Calculated properties

According to PET-OMAD-S (machine-learned potential), Rb2K2BeAs2 [R-3m] has a stiffness matrix element C44 of 2.60 GPa, a Poisson's ratio ν_H in the Hill approximation of 0.341, a polycrystalline longitudinal elastic wave velocity v_l of 2.893 km s⁻¹, a transverse wave speed c_T in a polycrystalline solid of 1.420 km s⁻¹ and a θ_D from the mean sound velocity of 144.4 K.
At the HSE06 level, Au3Pd2 [Immm] shows a ΔE_f of -0.14 eV/atom.
At the PBEsol level, Ru2PdSi2 [P4/mbm] shows an average volume per atom of 13.2 Å³ per atom.
According to PBEsol, magnesium aluminate spinel (-4.5% uniaxial strain along [111], other dimensions held) has a calculated E_g of 5.37 eV.